Simulation summary

Q: What does optPBE-vdW give for a neutral Sb monovacancy (site 2 of 8) in In4Ga3AlSb8 (space group Pm, no. 6) (32-atom cell, μi = μi(pure element)) (remark: doubtful: it includes the strain energy of another functional's geometry)?
A: The E_form is 1.7 eV.

Q: What does DFT (r2SCAN) give for BaMn2Bi2 (space group P21/m) (remark: not the ground state)?
A: The magnetic moment per atom is 1.7 μB/atom.

Q: What does rev-vdW-DF2 give for a (100) slab of CaAg3In (space group I4mm, no. 107) (film 4.1 angstroms in thickness) (remark: doubtful)?
A: The density of states within about 0.2 eV of the Fermi energy is 0.446 states/eV per atom.

Q: What does DFT (PBEsol) give for Ba replacing K in a sheet of KOsOBr4 (1 out of 4) (remark: doubtful)?
A: The WF is 6.2 eV.

Task: estimate the DFT (r2SCAN) result for Fe substituting for Al in Y3RhIn2Al3 (space group P31m) (1 in 9).
Answer: substitution energy 1.7 eV

Task: estimate the MACE-MPA-0 (machine-learned potential) result for the (001) surface of ZrCoGe (space group P4/nmm) (6.4 Å film).
Answer: surface energy 1.5 J/m^2

Task: estimate the DFT (PBEsol) result for a (010) slab of RhCo4Pt3 (space group C2/m, no. 12) (film 4.0 angstroms in thickness).
Answer: WF 5.0 eV

Q: What does DFT (PBEsol) give for VMoSi (space group P-62m, no. 189)?
A: The formation energy per atom is -0.5 eV per atom.

Q: What does rev-vdW-DF2 give for Au substituting for Cu (6-fold site) in Ni3Cu3S8 (space group R-3m) (1 in 6) (remark: doubtful: it includes the strain energy of another functional's geometry)?
A: The substitution energy is 0.7 eV.

Task: estimate the optB88-vdW result for a neutral Hf monovacancy (next to 10 Cu, 2 Ga and 2 Hf) in Hf2Cu3Ga (space group Fmmm, no. 69) (36-atom cell, μi = μi(pure element)) (remark: doubtful: it includes the strain energy of another functional's geometry).
Answer: E_form 2.3 eV

Task: estimate the DFT (r2SCAN) result for CoAuSn2 (space group P-3m1).
Answer: formation energy per atom 0.0 eV per atom

Task: estimate the DFT (PBEsol) result for FePtPdNi (space group R3m, no. 160).
Answer: lowest optical phonon frequency at Γ (imaginary shown as negative) 65.83 1/cm

Q: What does LAK give for Pb replacing In in K2NaInSb2 (space group Cmce, no. 64) (1 out of 4)?
A: The maximum site-projected spin moment is 0.091 μ_B.

Task: estimate the hybrid DFT (HSE06) result for a neutral Hg monovacancy (site 1 of 3) in ordered Hg0.6Zn0.4Se (space group Cm, no. 8) (30-atom cell, μi = μi(pure element)) (remark: doubtful: it includes the strain energy of another functional's geometry).
Answer: E_form 2.7 eV

Task: estimate the DFT (r2SCAN) result for a (001) film of CaIn2Ir4Sn4 (about 14 Å thick (on the ordered crystal's own axes)).
Answer: WF 4.8 eV

Q: What does hybrid DFT (HSE06) give for Fe4Co3 (space group I4/mmm, no. 139)?
A: The density of states within about 0.2 eV of the Fermi energy is 0.168 states/eV per atom, the spin polarization around the Fermi energy is 31.94 % and the maximum site-projected spin moment is 3.293 μ_B.